Simulation summary

HF adsorbed on IrAl(110) exposing both Al and Ir atoms was studied in detailed balance with unit sticking on r2SCAN+rVV10//rev-vdW-DF2 (remark: the same calculation in rev-vdW-DF2 missed its lab check on binding energies), where its log₁₀ of the desorption rate coefficient in s⁻¹ at 200 °C equals 11.5, its log₁₀ of the desorption rate coefficient in s⁻¹ at 300 °C equals 12.0 and its log₁₀ of the desorption rate coefficient in s⁻¹ at 400 °C equals 12.3.
Within r2SCAN+rVV10, the reaction Si-C + H2O → Si-OH + H-C of one molecule with one Si-C bond in hydrogen-free a-SiOC containing 9 at.% carbon (Si42C10O64 cell) (at one 1.94 Å bond picked for a low transition state, with the attacked Si bonded to 3 O and 1 C, and the leaving C to 4 Si at angles of 106°, 110° and 114° to the bond, with the molecule beside it, before it reacts) (remark: the glass is a bond-switching model) is found to have a distance between the attacked Si and the leaving C of 1.95 angstrom, a Si–O_mol distance at the attacked Si of 2.88 angstrom, an O(molecule)–H(transferred) distance of 0.97 angstrom and a C(leaving)–H(transferred) distance of 3.92 angstrom.
Within r2SCAN+rVV10 + harmonic transition-state theory on rescaled r2SCAN geometries and vibrations, diffusion of interstitial H in Au (space group Fm-3m, No. 225) (over-barrier hopping only) (remark: the same calculation in r2SCAN missed its lab check on activation energies) is found to have a log₁₀[D(100 °C)/(m² s⁻¹)] of -8.2, a log₁₀[D(400 °C)/(m² s⁻¹)] of -7.6, a log₁₀[D(800 °C)/(m² s⁻¹)] of -7.4, a diffusion activation energy Q (from the slope of the Arrhenius plot at 400 °C) of 0.09 eV and a log10 of the diffusion pre-exponential factor D_0 (m²/s) at 400 °C of -6.9.
Within PBE0-D3(BJ)//ωB97X-D3(BJ), gaseous CF2=CFCH=CH2 (name: 1,1,2-trifluoro-1,3-butadiene) (remark: this method's mean absolute error is over its lab check's limit) is found to have an adiabatic EA of 0.11 eV.
Within optB88-vdW//rev-vdW-DF2, the reaction RuCp2* + O* → Ru(cyclo[CCHCHCHCH])(Cp)* + OH* on Ru(10-15) (remark: the same calculation in rev-vdW-DF2 missed its lab check; a lower minimum lies just before the saddle) is found to have a barrier height from the separately adsorbed reactants of 1.20 eV.
InP (F-43m) at a substitutional Mg doping level of 3.1×10²⁰ cm⁻³ (In-site dopant fraction x = 1.56%) (periodic doping, neutral charge state, lattice vectors held at pristine r2SCAN+rVV10 values, SOC off) was studied in LAK on r2SCAN geometries (remark: not checked against measurements), where its Fermi velocity relative to that of the undoped band, corrected for supercell zone folding equals 0.97, its spectral weight retained by the unfolded band at E_F equals 98 %, its Mg-projected weight of the band at E_F equals 0.2 % and its fraction of the band on the replaced host atom prior to doping, at the Fermi surface equals 0.4 %.
TiO2(101) (anatase, initially bare) after HF adsorption to a surface coverage of 7.8 per square nanometer (periodic surface cell, 1.16 nm² in area) was studied in r2SCAN+rVV10 (remark: a rebuilt layer, which a real surface needn't reach), where its change in the vacuum level from the unmodified surface, with potentials aligned deep in the slab equals 0.40 eV.
a single Sb adatom on bare tetragonal W2N(001), of the β-Mo2N type (unreacted with the surface) was studied in r2SCAN+rVV10 (remark: this method missed its lab check; the slab's magnetism may be an artefact; the surface is metastable, as it has a lower form), where its adatom binding energy E_b, free-atom reference (positive = bound) equals 5.12 eV.
Within optB88-vdW//r2SCAN+rVV10, AsH3 adsorbed on bare Si0.5Ge0.5(100) in the p(2×2) buckled-dimer reconstruction (1.22 nm² of surface per supercell) (remark: not checked against measurements; one random arrangement of the alloy) is found to have an E_ads of the molecule (negative = bound) of -0.80 eV.
Within r2SCAN + spin-orbit coupling, La2Pd2In (space group P4/mbm, No. 127) (at the r2SCAN equilibrium geometry) is found to have a Fermi velocity averaged over the Fermi surface of 4.34 ×10⁵ m/s.
Within r2SCAN+rVV10 on rescaled rev-vdW-DF2 geometries, a stepped Mo(321) slab with one Ag-for-Mo substitution in its topmost atomic plane (remark: the same calculation in rev-vdW-DF2 missed its lab check on pure metals) is found to have a substitutional energy of Ag at the Mo site (μ_Ag and μ_Mo from the pure solids) of -0.13 eV and an E_seg (vs. equivalent site 4.0 Å deep, negative when this site is preferred) of -2.11 eV.
Within harmonic transition-state theory on RPBE//rev-vdW-DF2, the reaction Al(CH3CH(CH2)CH3)* → Al* + CH3CH(CH2)CH3* on Al/Co-terminated CoAl(110) is found to have a log10 of the forward rate constant in s⁻¹ at 200 °C of -6.1, a log10 of the forward rate constant in s⁻¹ at 300 °C of -2.9, a log10 of the forward rate constant in s⁻¹ at 400 °C of -0.7 and a base-10 logarithm of the per-site reverse rate constant in s⁻¹ at 300 °C and unit coverages of 6.6.
Within DFT-r2SCAN, the coincidence interface of Ir(111) with two sheets of graphene (13:16 interface supercell, layers twisted by 13.9°, graphene lattice strained -0.5% and -0.5%) (remark: this method missed its lab check; an idealized interface) is found to have a thermodynamic work of adhesion of 0.13 J m-2.
Within DFT-r2SCAN, a vacancy of Ga in InGaZnO4 (space group P2/m) (with its cations ordered, net spin 0 μB at charge -1 and 1 μB at charge -2, in a metastable form at charge -1) (remark: one charge is never the lowest (negative U); the same atoms are lower as another defect; a lower electronic state was found; less sure for a partly filled level; such barriers missed their lab check, and real ones can be far lower) is found to have a classical electron capture barrier at charge -1 from the configuration coordinate diagram of 0.79 eV, a Marcus activation energy for electron capture by the defect in charge state -1 of 0.90 eV and a hole capture barrier from Marcus theory (initial charge state -2) of 0.01 eV.
tetragonal (P42/nmc) HfO2 with Lu on 3.12% of the cation sites and Nb on 3.12% of the cation sites (stress-free, one quasi-random Hf30LuNbO64 cell) was studied in r2SCAN+rVV10, where its mass density ρ equals 10.439 g/cm^3 and its effective polar-mode frequency equals 153 1/cm.
Within PBEsol ΔSCF on r2SCAN+rVV10 geometries, a surface Hf atom (bonded to 6 O, and to C of the adsorbate; 1.5 Å below the adsorbate-free surface's top heavy atom) beside intact adsorbed 1,3-dimethylimidazol-2-ylidene on hydroxylated m-HfO2(-111) slab with 2.3 singly coordinated and 2.3 bridge-bonded OH groups per nm² of surface (surface coverage 0.76 nm⁻²) (remark: its lab check passed, but had no case like this; its calibration, in a metal, may not carry over; less sure for a transition metal in a compound) is found to have a Hf 4f7/2 core-level binding energy (CLBE, from the surface's pre-adsorption vacuum level, aligned to one measured peak) of 21.07 eV.